Within HSE06 ΔSCF on r²SCAN+rVV10 geometries, a C atom (bonded to 3 H and C) of intact adsorbed EtSH on OH-terminated amorphous Al2O3 (7.2 OH nm⁻²) (adsorbed at a surface density of 0.90 × 10¹⁴ per cm²) (remark: not checked against measurements; one small patch, and a learned potential made the glass; the surface is metastable, as it has a lower form) is found to have a binding-energy shift of the C 1s photoelectron peak relative to C attached to 3 H and one C in gaseous ethanethiol of -0.63 eV.